Calculations on Ti2GeN (P6_3/mmc, No. 194) with r2SCAN with the coupling to phonons yield a Sommerfeld coefficient γ (r2SCAN, SOC-corrected where applicable) of 6.65 mJ/(mol K²).